First-principles data

formula; symmetry; system; method; remark; result
a-In–Ga–Zn–O with cation ratio In:Ga:Zn = 4:1:1; -; "In atom (bonded to 5 O; to 6 O without the defect; 2.52 Å from the defect) at an O vacancy (charge +2; the missing O was bonded to 2 In and 1 Ga; nearest metals In at 2.5 Å, Ga at 2.6 Å, In at 2.6 Å, In at 3.2 Å and In at 3.5 Å)"; r²SCAN; "such values missed their lab check, which had only other elements; a learned potential made the glass"; "¹¹⁵In quadrupolar coupling constant C_Q 332 MHz; asymmetry parameter η of the electric field gradient tensor 0.08"
six-coordinate site of α-AlF3(01-12); -; reaction Al(CH3)* + F* + Al(CH3)3(g) → Al(CH3)2* + AlF(CH3)2(g) at a top Al atom (originally bonded to 6 F), A = 1.92 nm² per surface cell; ωB97M-V//r²SCAN+rVV10; not checked against measurements; reaction energy of the ligand uptake step 0.98 eV
near-interface O interstitial in the o-HfO2(100)/a-SiO2 stack; -; 0.1 Å into the orthorhombic HfO2 from interface 1, bonded to 1 Hf + 1 O at charge +1, bonded to 1 Hf + 1 Si at charge -2; r²SCAN; "one site in one model; shallow levels aren't counted"; "q_stable at EF = E_VBM of orthorhombic HfO2 1 e; equilibrium defect charge state for EF at the orthorhombic HfO2 CBM -2 e"
hydroxyl-terminated hexagonal La2O3(0001) with a surface OH density of 10.0 nm⁻²; -; "Ta atom (in C12H29N3Ta; bonded to 3 N, and to 2 O of the surface) of the adsorbed product of the step O-H* + Ta(NtBu)(NEt2)3 → O-Ta(NtBu)(NEt2)2* + HNEt2, adsorption density 0.83 nm⁻²"; r²SCAN ΔSCF on r²SCAN+rVV10 geometries; "its lab check passed, but had no case like this; one of several forms of this termination; the surface is metastable, as it has a lower form; its calibration, in a metal, may not carry over; the product may have lower forms; a little less sure, as it converged slowly; less sure for a transition metal in a compound"; Ta 4f7/2 BE (vs. E_vac of the adsorbate-free surface, one-point calibration to experiment) 27.76 eV
interstitial H in amorphous In-Ga-Zn oxide (In:Ga:Zn = 1:2:1); -; -; HISS; "a learned potential made the glass; the activation energy is too high, to judge by measurements"; standard deviation across samples of the long-range diffusion barrier starting from the lowest-energy site, charge +1 0.13 eV
oxygen interstitial in low-density a-InGaZnO4 with a density of 5.24 g cm⁻³; -; averaged over sites; r²SCAN; "a learned potential made the glass; not checked against measurements; it may sooner change its charge at most sites; a lower hop is often missed"; lowest single-hop barrier (charge 0, the O-O bond passes to another pair of O) 1.05 eV
α-cristobalite SiO2(101) slab bearing 4.9 single silanols (≡Si-OH) per square nanometer of surface; -; "band of the O-H stretch of weakly hydrogen-bonded OH bonded to Si (the higher in wavenumber of 2 such; 2 modes per cell) at the reacting site after the step O-Ru(C5H5)* + HCOOH → O-Ru(O2CH)* + CpH (earlier: RuCp2 binds at O-H and loses Cp as CpH), A_cell = 1.6 nm²"; PBEsol; the product may have lower forms; average length of the stretching bonds 0.978 angstrom
1,5-cyclooctadiene on the (100) face of Ir; -; cod: 1,5-cyclooctadiene; rev-vdW-DF2; this method missed its lab check; "surface binding energy of the adsorbate, Eb (negative if bound) -2.84 eV; ΔE_form (ref. CH4(g) and H2(g)) 5.35 eV"
GaN; -; cadmium dopant on a gallium site neighboring a tin dopant on a gallium site, lowest-energy structure taken separately for each charge; DD-r²SCAN; not checked against measurements; "minimum eigenvalue of the elastic dipole tensor P(q = +1), electron chemical potential at the VBM (positive for a defect that expands the host) 14.1 eV; middle of the three eigenvalues of the elastic dipole P, charge state q = +1, Fermi level pinned at the VBM, P > 0 for expansion 22.8 eV; maximum principal elastic dipole, charge +1, EF − E_VBM = 0 (positive for expansion) 23.5 eV"
gaseous InCl2(OCH2CF3); -; name: dichloro(2,2,2-trifluoroethoxo)indium; binary-encounter-Bethe (BEB) theory on Hartree-Fock orbitals with an ωB97M-V threshold; not checked against measurements; "total cross section for ionization by electron impact at 12 eV 0.102 Å²; total cross section for ionization by electron impact at 15 eV 1.22 Å²"
4H-SiC; -; magnesium dopant on a silicon site neighboring a titanium dopant on a silicon site, 4H polytype, charge 0, C1 symmetry, local vibrational mode: the 2nd highest of 4, mostly of atoms other than the defect's Mg, in a phonon gap; PBEsol at r²SCAN's lattice; "its lab check passed, but had no case like this; the ground state's spin is unsure"; harmonic wavenumber 649 cm⁻¹
IrSi; Pnma, No. 62; vacancy-mediated migration of nickel, replacing silicon, paired with a silicon vacancy, b the shortest and c the longest axis; r²SCAN; -; "net Bader charge of the Ni atom in the transition state 0.09 e; transition-state nickel magnetic moment 0.54 Bohr magnetons; defect relaxation volume in the saddle-point configuration -2.2 Å^3; nearest nickel-silicon distance at the transition state 2.21 angstrom; nearest nickel-iridium distance at the transition state 2.50 angstrom"
Sb located at the Σ5 (001) twist grain boundary of bcc Mo; -; solute concentration at the boundary of 1 atom/0.99 nm²; r²SCAN; this method missed its lab check; segregation energy at the preferred site with respect to the substitutional position in bulk Mo (negative = exothermic) -0.82 eV
CoSi2; Fm-3m, No. 225; free-standing (110) nanofilm (thickness 1.13 nm), thickness: 6 atomic layers, adsorbate: N (ordered, top side only), coverage: 5 atoms/nm²; RPBE on rescaled r²SCAN geometries; not checked against measurements; [E(slab + n N) − E(slab) − (n/2) E(N2)]/n without ZPE 0.32 eV
vacant oxygen site near the boundary between (001)-oriented SnO and its amorphous Al2O3 overlayer; -; d = 2.6 Å from interface 2 into a-Al2O3, local coordination 3 × Al; HSE06+D3(BJ); one site in one model; "total spin magnetic moment (q = +1) 1 Bohr magnetons; shortest Al–Al internuclear distance across the vacancy with defect charge q = +1 3.02 angstrom; maximum Hirshfeld spin moment on a single atom (Al), charge state +1 0.38 Bohr magnetons"
rutile GeO2; P42/mnm; Sb on Ge's site next to a vacancy of Ge, charge -2, spin 1/2, about C1 symmetry, nucleus: O with 2 Ge at 1.77 to 1.78 Å, 2.94 Å from the atom with the most spin; PBEsol on HSE06 geometries; -; "isotropic hyperfine interaction with the oxygen-17 nucleus -4.45 MHz; axial component of the ¹⁷O hyperfine tensor, (A∥ − A_iso)/2 -8.47 MHz; spin density integrated over the atom's Voronoi cell 0.055 electrons"
gaseous PFCl; -; name: chlorofluorophosphorus; G0W0@ωB97X-D3(BJ)//ωB97X-D3(BJ); not checked against measurements; "BE of occupied level 13 (levels counted from the highest, degeneracies grouped) 21.1 eV; BE of occupied level 14 (levels counted from the highest, degeneracies grouped) 26.4 eV; BE of occupied level 15 (levels counted from the highest, degeneracies grouped) 38.3 eV"
Rh(111) with no preadsorbed species; -; band of the symmetric Si-C stretch of CH3 bonded to Si (one mode per cell) at the reacting site after the step SiMe3(NMe2) → SiMe3* + NMe2*, A_cell = 1.0 nm²; rev-vdW-DF2; the product may have lower forms; average length of the stretching bonds 1.902 angstrom
isolated Ag adatom on Al(111) under 3% biaxial tensile strain; -; -; transition-state theory on RPBE with r²SCAN+rVV10's prefactor; "not checked against measurements; the prefactor is assumed, and may be tenfold off"; "per-path rate constant for adatom exchange with a surface atom at 25 °C 170000 s⁻¹; per-path rate constant for adatom exchange with a surface atom at 100 °C 4.3e+06 s⁻¹; per-path rate constant for adatom exchange with a surface atom at 250 °C 1.7e+08 s⁻¹; per-path rate constant for adatom exchange with a surface atom at 400 °C 1.3e+09 s⁻¹"
Au_4 cluster on the clean InP(110) surface; -; adsorption only, no surface reaction; rev-vdW-DF2; "the same calculation in r2SCAN+rVV10 missed its lab check; rests on an intact structure that is metastable against reacting with the surface; the flat form isn't level"; total energy difference, heaped or upright configuration minus flat-lying configuration 0.59 eV
amorphous Ga-Zn oxide (Ga:Zn = 1:5); -; O atom (bonded to 4 Zn at 1.91 to 2.07 Å), defect-free, quenched sample 4; r²SCAN; "such values missed their lab check; a learned potential made the glass"; "oxygen-17 quadrupolar coupling C_Q -2.13 MHz; asymmetry parameter η of the electric field gradient tensor 0.76"
AlN; -; molybdenum dopant on an aluminum site, charge +1, spin 1, about C3v symmetry, nucleus: Al with 4 N at 1.87 to 1.91 Å, 3.18 Å from the atom with the most spin, mean of 6 alike; r²SCAN on HSE06 geometries; the isotropic part lacks core polarization; "a_iso(²⁷Al) 11.0 MHz; ²⁷Al anisotropic hyperfine constant b (A∥ = a + 2b) 1.03 MHz"
Si(110), with one H on each top Si atom; -; etch step (*Si)(*SiH)2SiI + I2(g) → (*Si)(*SiH)SiI2 + *SiHI (I2 breaking the Si-Si chain bond), 1.25 nm² cell; r²SCAN+rVV10; -; "shorter of the two new Si-I bond lengths in the product 2.47 angstrom; r(Si-I), longer new bond, product 2.48 angstrom"
Ni(PF3)4(ads) on the mixed Ni–Si termination of NiSi(010) (unit cell edges b < a < c); -; -; rev-vdW-DF2; "this method missed its lab check on binding energies; the surface itself rearranges"; "harmonic-oscillator adsorption free energy at 10 Pa, 200 °C 0.86 eV; harmonic-oscillator adsorption free energy at 10 Pa, 300 °C 1.12 eV; harmonic-oscillator adsorption free energy at 10 Pa, 400 °C 1.37 eV"